{"compound": "Cl₆HgTl₂Zr", "space_group": "R3", "method": "r2SCAN+rVV10 shifted to the HSE06 gap", "ordinary refractive index at 589 nm": 2.02, "refractive index nc at 589 nm": 2.10}
{"compound": "SrNiF5", "space_group": "P212121", "method": "r2SCAN+U shifted to the HSE06 gap", "na(589 nm)": 1.71, "refractive index for 589 nm light polarised parallel to the b-axis": 1.68, "refractive index nc at 589 nm": 1.75}
{"compound": "Tl5Ag3(P2S6)2", "space_group": "C2/c", "method": "r2SCAN+rVV10 shifted to the HSE06 gap", "refractive index for 589 nm light polarised parallel to the b-axis": 2.70, "refractive index n for 589 nm light polarised almost normal to the a–b plane": 2.72, "refractive index at 589 nm in a direction 6° from the a axis": 2.81}
{"compound": "CaCeLi₂Te₄", "space_group": "P2/m", "method": "r2SCAN shifted to the HSE06 gap with spin–orbit coupling", "refractive index for 589 nm light polarised parallel to the b-axis": 3.44, "principal refractive index at 589 nm (axis inclined 49° to c)": 3.41, "refractive index at 589 nm in a direction 29° from the a axis": 3.80}
{"compound": "CrO₇SbSr₃", "space_group": "I4mm", "method": "r2SCAN+U shifted to the HSE06 gap", "ordinary refractive index at 589 nm": 1.98, "refractive index nc at 589 nm": 2.02}
{"compound": "CsF₆RbTe", "space_group": "P3", "method": "r2SCAN shifted to the HSE06 gap", "ordinary refractive index at 589 nm": 1.62, "refractive index nc at 589 nm": 1.55}
{"compound": "Cl₄GaZn", "space_group": "P-1", "method": "r2SCAN+rVV10 shifted to the HSE06 gap", "RI at 589 nm (vibration direction 12° from b)": 1.84, "refractive index at 589 nm in a direction 18° from the a axis": 1.85, "n(589 nm, E ⊥ ab)": 1.92}
{"compound": "BiInS₃", "space_group": "Ama2", "method": "r2SCAN+rVV10 shifted to the HSE06 gap", "na(589 nm)": 3.35, "refractive index for 589 nm light polarised parallel to the b-axis": 3.39, "refractive index nc at 589 nm": 3.22}
{"compound": "Rb3Y2US6", "space_group": "C2/m", "method": "r2SCAN+rVV10 shifted to the HSE06 gap", "refractive index for 589 nm light polarised parallel to the b-axis": 1.96, "na(589 nm)": 1.97, "n(589 nm, E ⊥ ab)": 2.09}
{"compound": "As₃IrO₉", "space_group": "P-1", "method": "r2SCAN shifted to the HSE06 gap", "RI at 589 nm (vibration direction 6° from b)": 1.81, "principal refractive index at 589 nm (axis inclined 20° to c)": 1.91, "refractive index at 589 nm in a direction 15° from the a axis": 1.96}
{"compound": "bromapatite (BrCa₅O₁₂P₃)", "method": "r2SCAN shifted to the HSE06 gap", "ordinary refractive index at 589 nm": 1.73, "refractive index nc at 589 nm": 1.75, "experiment": "refractive index 1.682 (apatite, at 589 nm, in the basal plane), refractive index 1.694 (apatite, at 589 nm, along c)"}
{"compound": "LaNa₃P₂", "space_group": "P-3m1", "method": "r2SCAN shifted to the HSE06 gap", "ordinary refractive index at 589 nm": 3.79, "refractive index nc at 589 nm": 3.56}
{"compound": "ordered AgBSe₀.₅S₁.₅", "space_group": "C2", "method": "r2SCAN shifted to the HSE06 gap", "refractive index at 589 nm in a direction 6° from the a axis": 2.71, "refractive index for 589 nm light polarised parallel to the b-axis": 2.82, "refractive index n for 589 nm light polarised almost normal to the a–b plane": 2.94}
{"compound": "ISSb", "space_group": "Pnma", "method": "r2SCAN+rVV10 shifted to the HSE06 gap", "na(589 nm)": 3.47, "refractive index for 589 nm light polarised parallel to the b-axis": 3.77, "refractive index nc at 589 nm": 3.13, "experiment": "ISSb (phase not stated): refractive index 3.2 (middle principal value), refractive index 3.8 (greatest principal value)"}
{"compound": "Cs₂P₂Se₆", "space_group": "Immm", "method": "r2SCAN+rVV10 shifted to the HSE06 gap", "na(589 nm)": 2.85, "refractive index for 589 nm light polarised parallel to the b-axis": 2.40, "refractive index nc at 589 nm": 2.66}
{"compound": "CdOPbS", "space_group": "P6₃mc", "method": "r2SCAN shifted to the HSE06 gap", "ordinary refractive index at 589 nm": 2.79, "refractive index nc at 589 nm": 2.67}
{"compound": "C₈H₁₅ClFNO₄", "space_group": "P-1", "method": "r2SCAN+rVV10 shifted to the HSE06 gap", "RI at 589 nm (vibration direction 22° from b)": 1.55, "principal refractive index at 589 nm (axis inclined 11° to c)": 1.57, "refractive index at 589 nm in a direction 16° from the a axis": 1.63}
{"compound": "V4O7F5", "space_group": "P1", "method": "r2SCAN+U shifted to the HSE06 gap", "refractive index at 589 nm in a direction 31° from the a axis": 1.98, "RI at 589 nm (vibration direction 39° from b)": 2.23, "principal refractive index at 589 nm (axis inclined 26° to c)": 2.45}
{"compound": "CaGa₂O₆Sn", "space_group": "R3", "method": "r2SCAN shifted to the HSE06 gap", "ordinary refractive index at 589 nm": 1.98, "refractive index nc at 589 nm": 1.94}
{"compound": "Cu₆La₁₂O₂₅", "space_group": "C2", "method": "r2SCAN shifted to the HSE06 gap", "refractive index at 589 nm in a direction 44° from the a axis": 2.61, "principal refractive index at 589 nm (axis inclined 25° to c)": 2.86, "refractive index for 589 nm light polarised parallel to the b-axis": 2.33}
{"compound": "BiMg₂O₆Rh", "space_group": "R3", "method": "r2SCAN shifted to the HSE06 gap", "ordinary refractive index at 589 nm": 3.73, "refractive index nc at 589 nm": 6.01}
{"compound": "F₆O₂Rb₂", "space_group": "P1", "method": "r2SCAN shifted to the HSE06 gap", "refractive index at 589 nm in a direction 7° from the a axis": 1.43, "RI at 589 nm (vibration direction 10° from b)": 1.93, "refractive index n for 589 nm light polarised almost normal to the a–b plane": 2.53}
{"compound": "AlLaSe₃", "space_group": "C2/m", "method": "r2SCAN+rVV10 shifted to the HSE06 gap", "refractive index at 589 nm in a direction 36° from the a axis": 2.72, "refractive index for 589 nm light polarised parallel to the b-axis": 2.82, "principal refractive index at 589 nm (axis inclined 36° to c)": 2.82}
{"compound": "GaO₃Sb", "space_group": "R-3", "method": "r2SCAN+rVV10 shifted to the HSE06 gap", "ordinary refractive index at 589 nm": 2.08, "refractive index nc at 589 nm": 1.95}